Calculated properties

Mo((CH3)3CN)2(CH3NCH2)(N(CH3)2) adsorbed on Mo/Si-terminated tetragonal MoSi2(110) by rev-vdW-DF2 (remark: this method missed its lab check) -> ΔE_form (ref. Mo(s), CH₄(g), NH₃(g), H₂(g)) 7.65 eV
cyclo-C(O)CCHCHCHCCHCH adsorbed on Rh(100) by r2SCAN+rVV10//rev-vdW-DF2 (remark: the same calculation in rev-vdW-DF2 missed its lab check) -> E_form (ref. H₂O(g), CH₄(g), H₂(g)) 8.99 eV